compound & symmetry & case & theory & remark & energy of the overall reaction per atom removed [eV] \\
\hline
amorphous HfO$_{2}$ with 6.7×10¹⁴ F atoms/cm² & - & reaction Hf* + 4 F* + SiI4(g) → Hf vacancy + HfF3I(g) + SiFI3(g) at a top Hf atom (originally bonded to 5 F and 1 O), 1.19 nm² supercell & r2SCAN+rVV10 & this method missed its lab check on which materials etch; one patch of a glass that a learned potential made; the surface is metastable, as it has a lower form & 4.05 \\
fluorinated wurtzite ZnO(10-10), with 11.9 F per nm² & - & reaction Zn* + 2 F* + HBr(g) → Zn vacancy + ZnFBr(g) + HF(g) at a top Zn atom (originally bonded to 4 F and 1 O), 1.34 nm² cell & ωB97M-V//r2SCAN+rVV10 & r2SCAN+rVV10 missed its lab check on which materials etch; the surface is metastable, as it has a lower form & 1.81 \\
fluorinated beta-Ga$_{2}$O$_{3}$(010), 11.6 F/nm² & - & reaction Ga* + 3 F* + Si(CH3)3(OCH3)(g) → Ga vacancy + GaF2(OCH3)(g) + SiF(CH3)3(g) at a top Ga atom (originally bonded to 3 F and 2 O), 1.37 nm² supercell & ωB97M-V//r2SCAN+rVV10 & r2SCAN+rVV10 missed its lab check on which materials etch; the surface is metastable, as it has a lower form & 4.59 \\
5-fold site on the ScF$_{3}$(100) surface & - & reaction Sc* + 3 F* + CO(g) → Sc vacancy + ScF3(CO)(g) at a top Sc atom (originally bonded to 5 F), 1.62 nm² supercell & rev-vdW-DF2//r2SCAN+rVV10 & not checked against measurements; the vacancy's form may be peculiar to r2SCAN+rVV10 & 4.46 \\
bulk HfF4 & C2/c & etch reaction HfF4(s) + 2 NH3(g) → HfF4(NH3)2(g) & rev-vdW-DF2//r2SCAN+rVV10 & only r2SCAN+rVV10 has a lab check's verdict & 0.20 \\
fluorinated α-Al2O3(0001), with 15.3 F per nm² & - & reaction Al* + 3 F* + 2 THF(g) → Al vacancy + AlF3(THF)2(g) at a top Al atom (originally bonded to 3 O and 3 F), 1.37 nm² cell & r2SCAN+rVV10 & not checked against measurements & 2.22 \\
crystalline CoCl$_{2}$ & R-3m & etch reaction CoCl2(s) + Hhfac(g) → CoCl(hfac)(g) + HCl(g) & r2SCAN+rVV10 & - & 1.93 \\
amorphous GaF3 & - & reaction Ga* + 3 F* + Hacac(g) → Ga vacancy + GaF2(acac)(g) + HF(g) at a top Ga atom (originally bonded to 5 F), 1.39 nm² cell & HSE06-D3(BJ)//r2SCAN+rVV10 & r2SCAN+rVV10 missed its lab check on which materials etch; one site of one small amorphous model & 1.71 \\
solid ruthenium & P63/mmc & etch reaction Ru(s) + 2 HCl(g) + CO(g) → RuCl2(CO)(g) + H2(g) & rev-vdW-DF2//r2SCAN+rVV10 & only r2SCAN+rVV10 has a lab check's verdict; another spin state is close in energy & 1.49 \\
amorphous HfF$_{4}$ model & - & reaction Hf* + 4 F* + 4 SiCl4(g) → Hf vacancy + HfCl4(g) + 4 SiFCl3(g) at a top Hf atom (originally bonded to 6 F), 1.39 nm² supercell & HSE06-D3(BJ)//r2SCAN+rVV10 & r2SCAN+rVV10 missed its lab check on which materials etch; one site of one small amorphous model & 1.48 \\
ZnF$_{2}$ (110) & - & reaction Zn* + 2 F* + NH3(g) → Zn vacancy + ZnF2(NH3)(g) at a top Zn atom (originally bonded to 5 F), 1.65 nm² supercell & rev-vdW-DF2//r2SCAN+rVV10 & not checked against measurements & 2.25 \\
amorphous ZrF$_{4}$ model & - & reaction Zr* + 4 F* + 4 HCl(g) → Zr vacancy + ZrCl4(g) + 4 HF(g) at a top Zr atom (originally bonded to 6 F), 1.39 nm² supercell & RPBE//r2SCAN+rVV10 & r2SCAN+rVV10 missed its lab check on which materials etch; one site of one small amorphous model & 2.30 \\
crystalline Y$_{2}$O$_{3}$ & Ia-3 & etch reaction 1/2 Y2O3(s) + 3 HCl(g) + NH3(g) → YCl3(NH3)(g) + 1.5 H2O(g) & ωB97M-V//r2SCAN+rVV10 & only r2SCAN+rVV10 has a lab check's verdict & -0.21 \\
crystalline LaF$_{3}$ & P-3c1 & etch reaction LaF3(s) + HBr(g) → LaF2Br(g) + HF(g) & r2SCAN+rVV10 & - & 4.48 \\
MgCl2(10-14) & - & reaction Mg* + 2 Cl* + N2H4(g) → Mg vacancy + MgCl2(N2H4)(g) at a top Mg atom (originally bonded to 5 Cl), 1.56 nm² cell & RPBE//r2SCAN+rVV10 & not checked against measurements & 0.92 \\
α-AlF3(01-12) at its fivefold site & - & reaction Al* + 3 F* + SiH4(g) → Al vacancy + AlHF2(g) + SiH3F(g) at a top Al atom (originally bonded to 5 F), 1.92 nm² cell & rev-vdW-DF2//r2SCAN+rVV10 & r2SCAN+rVV10 missed its lab check on which materials etch & 5.17 \\
LaCl$_{3}$ (10$\bar{1}$0) & - & reaction La* + 3 Cl* + 3 Hacac(g) → La vacancy + La(acac)3(g) + 3 HCl(g) at a top La atom (originally bonded to 8 Cl), 1.96 nm² supercell & RPBE//r2SCAN+rVV10 & r2SCAN+rVV10 missed its lab check on which materials etch & 1.86 \\
SrF2(111) & - & reaction Sr* + 2 F* + pyridine(g) → Sr vacancy + SrF2(py)(g) (py = pyridine) at a top Sr atom (originally bonded to 7 F), 1.29 nm² cell & ωB97M-V//r2SCAN+rVV10 & not checked against measurements & 5.91 \\
amorphous AlOF model & - & reaction Al* + 3 F* + 2 C2H6(g) → Al vacancy + AlF(C2H5)2(g) + 2 HF(g) at a top Al atom (originally bonded to 4 F and 2 O), rebuilt surface geometry, in-plane cell area 1.39 nm² & r2SCAN+rVV10 & this method missed its lab check on which materials etch; one site of one small amorphous model & 9.59 \\
crystalline In$_{2}$O$_{3}$ & Ia-3 & etch reaction 1/2 In2O3(s) + 3 iPrOH(g) → In(OiPr)3(g) + 1.5 H2O(g) & r2SCAN+rVV10 & - & 2.58 \\
MgF2(110) & - & reaction Mg* + 2 F* + HCl(g) → Mg vacancy + MgFCl(g) + HF(g) at a top Mg atom (originally bonded to 5 F), 1.58 nm² cell & HSE06-D3(BJ)//r2SCAN+rVV10 & r2SCAN+rVV10 missed its lab check on which materials etch & 5.69 \\
SnF$_{4}$ (001) & - & reaction Sn* + 4 F* + SiH4(g) → Sn vacancy + SnHF3(g) + SiH3F(g) at a top Sn atom (originally bonded to 6 F), 1.65 nm² supercell & r2SCAN+rVV10 & this method missed its lab check on which materials etch & 3.54 \\
NiCl$_{2}$ (10$\bar{1}$4) & - & reaction Ni* + 2 Cl* + 2 CH4(g) → Ni vacancy + Ni(CH3)2(g) + 2 HCl(g) at a top Ni atom (originally bonded to 5 Cl), 1.44 nm² supercell & RPBE//r2SCAN+rVV10 & r2SCAN+rVV10 missed its lab check on which materials etch; another spin state is close in energy; its electronic state is in doubt & 4.49 \\
bulk PdCl2 & Pnnm & etch reaction PdCl2(s) + 2 CO(g) → PdCl2(CO)2(g) & HSE06-D3(BJ)//r2SCAN+rVV10 & only r2SCAN+rVV10 has a lab check's verdict & 0.03 \\
amorphous HfOF$_{2}$ model & - & reaction Hf* + 4 F* + 2 HBr(g) → Hf vacancy + HfF2Br2(g) + 2 HF(g) at a top Hf atom (originally bonded to 6 F), 1.39 nm² supercell & HSE06-D3(BJ)//r2SCAN+rVV10 & r2SCAN+rVV10 missed its lab check on which materials etch; one site of one small amorphous model & 2.76 \\
InF3(01-12) & - & reaction In* + 3 F* + 3 CH3OH(g) → In vacancy + In(OCH3)3(g) + 3 HF(g) at a top In atom (originally bonded to 6 F), 1.17 nm² cell & ωB97M-V//r2SCAN+rVV10 & r2SCAN+rVV10 missed its lab check on which materials etch & 5.97 \\
δ-ZnCl$_{2}$ cut to expose its (100) plane & - & reaction Zn* + 2 Cl* + 2 Hacac(g) → Zn vacancy + Zn(acac)2(g) + 2 HCl(g) at a top Zn atom (originally bonded to 4 Cl), 1.82 nm² supercell & HSE06-D3(BJ)//r2SCAN+rVV10 & r2SCAN+rVV10 missed its lab check on which materials etch & 2.97 \\
solid copper & Fm-3m & etch reaction Cu(s) + HCl(g) + PMe3(g) → CuCl(PMe3)(g) + 0.5 H2(g) & r2SCAN+rVV10 & - & -0.21 \\
fluorinated anatase TiO$_{2}$(101) carrying 10.3 F/nm² & - & reaction Ti* + 4 F* + Hacac(g) → Ti vacancy + TiF3(acac)(g) + HF(g) at a top Ti atom (originally bonded to 4 O and 2 F), 1.16 nm² supercell & r2SCAN+rVV10 & this method missed its lab check on which materials etch & 3.56 \\
crystalline NiO & Fm-3m & etch reaction NiO(s) + 2 Hhfac(g) → Ni(hfac)2(g) + H2O(g) & ωB97M-V//r2SCAN+rVV10 & only r2SCAN+rVV10 has a lab check's verdict; a structure isn't fully relaxed; another spin state is close in energy & 0.45 \\
crystalline CaF$_{2}$ & Fm-3m & etch reaction CaF2(s) + NH3(g) → CaF2(NH3)(g) & HSE06-D3(BJ)//r2SCAN+rVV10 & only r2SCAN+rVV10 has a lab check's verdict & 3.61 \\
crystalline YF$_{3}$ & Pnma & etch reaction YF3(s) + 2 pyridine(g) → YF3(py)2(g) (py = pyridine) & ωB97M-V//r2SCAN+rVV10 & only r2SCAN+rVV10 has a lab check's verdict & 2.25 \\